Simulation summary

compound; case; theory; remark; result
freestanding (001)-oriented Hf₀.₅Zr₀.₅O₂ thin film 6 cation layers thick, cut from the ferroelectric orthorhombic Pca2_1 phase; polar axis c, Hf and Zr in alternate planes, 1×2 cell, with 2 × (OH⁻ added on the positive face and H⁺ added on the negative face), doped with 2 Y for Hf and 1 O vacancy per 53 Å² cell, dopants in the middle layers; one-shot HSE06 on r²SCAN+rVV10 orbitals and geometries; "not checked against measurements; the doped film is only metastable; includes a lasting rearrangement of the host"; energy of solution of cubic bixbyite Y₂O₃ with formation of monoclinic HfO₂ -0.034 eV per Y
8-cation-layer α-Al₂O₃(101̄0) slab (corundum, R3̄c) in vacuum; indexed on a 4.8 × 4.8 × 13.0 Å cell, 2×1 cell, bare, doped with 1 Y for Al per 123 Å² cell, dopants in the outermost cation layer; r²SCAN on r²SCAN+rVV10 geometries; not checked against measurements; "solution energy (taking up bixbyite Y2O3 and giving off corundum) -0.436 eV per Y; change in vacuum-level offset upon doping (face nearer the dopants minus far face) -0.47 eV"
a free-standing (101) film of 6 cation layers cut from tetragonal (P42/nmc) HfO2; indexed on a 3.6 × 3.6 × 5.2 Å cell, bare, doped with 2 Y for Hf and 1 O vacancy per 45 Å² cell, dopants in the middle layers; LDA on r²SCAN+rVV10 geometries; "not checked against measurements; the doped film is only metastable"; "energy of solution of cubic bixbyite Y₂O₃ with formation of monoclinic HfO₂ -0.208 eV per Y; absolute difference in vacuum-level step between the doped and undoped films 0.37 eV"
a free-standing (101) film of 6 cation layers cut from tetragonal (P42/nmc) ZrO2; indexed on a 3.6 × 3.6 × 5.2 Å cell, bare, doped with 2 Y for Zr and 1 O vacancy per 45 Å² cell, dopants in the second cation layer; r²SCAN+rVV10; not checked against measurements; "energy of solution of cubic bixbyite Y₂O₃ with formation of monoclinic ZrO₂ -0.547 eV per Y; change in vacuum-level offset upon doping (face nearer the dopants minus far face) -1.03 eV"